Calculated properties

A neutral missing Ge atom (VGe) (site 5 of 8) in orthorhombic Ge2Si (No. 25) (periodic cell with 48 atoms) was studied in r²SCAN, where its average outward relaxation of the first-neighbor shell around the defect equals -0.263 angstrom and its largest displacement magnitude among host-lattice atoms equals 0.357 angstrom.
Within r²SCAN, a neutral Ti vacancy in TiMo2Si2C5 (R3m) (40-atom cell) is found to have an average outward relaxation of the first-neighbor shell around the defect of 0.053 angstrom and a largest displacement magnitude among host-lattice atoms of 0.111 angstrom.
Within r²SCAN, a neutral Sb vacancy in Ni3Sb (I4/mmm) (32-atom cell) is found to have an average outward relaxation of the first-neighbor shell around the defect of -0.070 angstrom and a largest displacement magnitude among host-lattice atoms of 0.107 angstrom.
A neutral missing Hf atom (VHf) (site 2 of 3) in monoclinic Hf3ZrS4Se4 (No. 10) (periodic cell with 24 atoms) was studied in r2SCAN+D3(BJ), where its average outward relaxation of the first-neighbor shell around the defect equals -0.265 angstrom and its largest displacement magnitude among host-lattice atoms equals 1.901 angstrom.
Within r²SCAN, a neutral missing Ni atom (VNi) (12-fold site) in trigonal Zr3Ni4Si2 (No. 157) (periodic cell with 27 atoms) is found to have an average outward relaxation of the first-neighbor shell around the defect of 0.005 angstrom and a largest displacement magnitude among host-lattice atoms of 0.105 angstrom.
Within r²SCAN, neutral antisite La on the Al sublattice (LaAl) in tetragonal LaGa3Al (No. 107) (periodic cell with 25 atoms) is found to have an average outward relaxation of the first-neighbor shell around the defect of 0.303 angstrom and a largest displacement magnitude among host-lattice atoms of 0.558 angstrom.
A neutral missing Cu atom (VCu) (site 3 of 3) in monoclinic NiCu3 (No. 12) (periodic cell with 32 atoms) was studied in r²SCAN, where its average outward relaxation of the first-neighbor shell around the defect equals -0.031 angstrom and its largest displacement magnitude among host-lattice atoms equals 0.050 angstrom.
A neutral Se vacancy (site 4 of 4) in Hf4ZrS6Se4 (P3m1) (45-atom cell) was studied in r2SCAN+D3(BJ), where its average outward relaxation of the first-neighbor shell around the defect equals 0.333 angstrom and its largest displacement magnitude among host-lattice atoms equals 0.355 angstrom.
A neutral missing N atom (VN) (next to 4 Hf and 2 Nb) in orthorhombic HfNbN2 (No. 57) (periodic cell with 32 atoms) was studied in r²SCAN, where its average outward relaxation of the first-neighbor shell around the defect equals 0.015 angstrom and its largest displacement magnitude among host-lattice atoms equals 0.051 angstrom.
Within r²SCAN, a neutral missing Te atom (VTe) (4-fold site) in monoclinic NiAuTe4 (No. 10) (periodic cell with 24 atoms) (remark: doubtful: the result may have an error that comes from the set-up or the analysis) is found to have an average outward relaxation of the first-neighbor shell around the defect of 0.197 angstrom.
Within r²SCAN, a neutral missing P atom (VP) in rhombohedral KNa2Au3P2 (No. 166) (periodic cell with 32 atoms) is found to have an average outward relaxation of the first-neighbor shell around the defect of 0.141 angstrom and a largest displacement magnitude among host-lattice atoms of 0.351 angstrom.
A neutral Cr-on-Pd antisite (site 2 of 5) in CrPd14Te (P4/mmm) (32-atom cell) was studied in GGA-PBEsol, where its average outward relaxation of the first-neighbor shell around the defect equals -0.031 angstrom and its largest displacement magnitude among host-lattice atoms equals 0.041 angstrom.
Within r²SCAN, a neutral missing Sc atom (VSc) (site 2 of 2) in rhombohedral ordered Sc0.8In0.2N (No. 166) (periodic cell with 30 atoms) is found to have an average outward relaxation of the first-neighbor shell around the defect of 0.160 angstrom and a largest displacement magnitude among host-lattice atoms of 0.172 angstrom.
Within r²SCAN, a neutral Sc vacancy in ScCo2 (Fd-3m) (24-atom cell) is found to have an average outward relaxation of the first-neighbor shell around the defect of -0.059 angstrom and a largest displacement magnitude among host-lattice atoms of 0.368 angstrom.
Within r²SCAN, neutral antisite C on the N sublattice (CN) (next to 6 Ti) in rhombohedral Ti2Cr2CN3 (No. 166) (periodic cell with 32 atoms) is found to have an average outward relaxation of the first-neighbor shell around the defect of -0.009 angstrom and a largest displacement magnitude among host-lattice atoms of 0.029 angstrom.
Within r²SCAN, neutral antisite Si on the Mo sublattice (SiMo) (site 1 of 3) in triclinic MoSiC2 (No. 1) (periodic cell with 24 atoms) is found to have an average outward relaxation of the first-neighbor shell around the defect of -0.206 angstrom and a largest displacement magnitude among host-lattice atoms of 0.429 angstrom.